Formula  Symmetry  experiment  Theory  Result
Na2AcPuO6  No. 14  -  DFT (r2SCAN)  shortest Pu–O distance 1.98 Å; shortest Na–O distance 2.34 Å; shortest Ac–O distance 2.43 Å
BiGaO3  Pmc21  -  DFT (r2SCAN)  bulk modulus K 104 GPa
BaPdIrO6  No. 149  -  DFT (r2SCAN)  bulk modulus K 98 GPa
GdVO3  No. 2  GdVO3 (perovskite, Pnma): density = 7.41 g/cm³ (from unit-cell volume)  r2SCAN+U  G-modulus 58.5 GPa; Young's modulus 157 GPa; Poisson's ratio σ 0.34; mass per unit volume 6.78 g cm⁻³; bulk modulus B 159 GPa; universal elastic anisotropy (AU) 0.65
K2UO3S  No. 71  -  DFT (r2SCAN)  distance to the convex hull 106 meV/atom; cohesive energy 5.16 eV per atom; mass per unit volume 4.22 g cm⁻³; formation energy E_f calculated with spin–orbit coupling (SOC) -2.524 eV per atom
CoNi  No. 8  Co0.5Ni0.5 (alloy, Fm-3m): saturation moment per atom = 1.14 μB  DFT (r2SCAN)  μ_0M_s 1.42 T; spin polarization at EF -68 %
TlBiGeS4  No. 14  -  r2SCAN+rVV10  shortest Ge–S distance 2.20 Å; shortest Bi–S distance 2.76 Å; shortest Tl–S distance 3.19 Å
nickel(II) metavanadate  No. 38  -  r2SCAN+U  a-axis hole effective mass 4.7 mₑ; mh* along b 7.0 mₑ; hole effective mass along [001] 34 mₑ